{"compound": "La4PAsSb2", "space_group": "P2/m", "system": "+0.5% uniaxial strain along [001]", "method": "PET-OMat-S (machine-learned potential)", "remark": "without LO-TO splitting", "highest zone-center phonon frequency [cm⁻¹]": 198}
{"compound": "Ba2N2Br", "space_group": "C2/c", "system": "-2.4% uniaxial strain along [100], other dimensions held", "method": "PET-MAD-S 1.6 (machine-learned potential)", "remark": "without LO-TO splitting", "highest zone-center phonon frequency [cm⁻¹]": 1351}
{"compound": "TiNb2Ga", "space_group": "P4/mmm", "method": "PET-OMat-S (machine-learned potential)", "remark": "without LO-TO splitting", "highest zone-center phonon frequency [cm⁻¹]": 266}
{"compound": "Ag4NiAu", "space_group": "P4/mmm", "system": "in the Rh4NiAu lattice", "method": "HSE06", "remark": "without LO-TO splitting", "highest zone-center phonon frequency [cm⁻¹]": 291}
{"compound": "SrZrPbO5", "space_group": "P-1", "method": "SevenNet-0 (machine-learned potential)", "remark": "without LO-TO splitting", "highest zone-center phonon frequency [cm⁻¹]": 701}
{"compound": "ordered Ca2NCl0.5I0.5", "space_group": "R-3m", "system": "under biaxial strain of -1.2% in the (11-20) plane", "method": "SevenNet-l3i5 (machine-learned potential)", "remark": "without LO-TO splitting", "highest zone-center phonon frequency [cm⁻¹]": 409}
{"compound": "Ta2PtPd", "space_group": "Amm2", "method": "MACE-MPA-0 (machine-learned potential)", "remark": "without LO-TO splitting", "highest zone-center phonon frequency [cm⁻¹]": 177}
{"compound": "Sn2C3", "space_group": "I-4m2", "method": "MACE-MPA-0 (machine-learned potential)", "remark": "without LO-TO splitting", "highest zone-center phonon frequency [cm⁻¹]": 782}
{"compound": "double perovskite Ba2ScTaO6", "space_group": "Fm-3m", "method": "PBEsol", "remark": "without LO-TO splitting", "highest zone-center phonon frequency [cm⁻¹]": 809}
{"compound": "CsRbSn2O3", "space_group": "R-3m", "method": "r²SCAN", "remark": "without LO-TO splitting", "highest zone-center phonon frequency [cm⁻¹]": 695}
{"compound": "Ba2LaRuO6", "space_group": "R-3", "system": "under biaxial strain of +1.5% in the (0001) plane", "method": "HSE06", "remark": "not the ground state; without LO-TO splitting", "highest zone-center phonon frequency [cm⁻¹]": 742}
{"compound": "dinickel boride", "space_group": "I4/mcm", "method": "LDA", "remark": "without LO-TO splitting", "highest zone-center phonon frequency [cm⁻¹]": 509}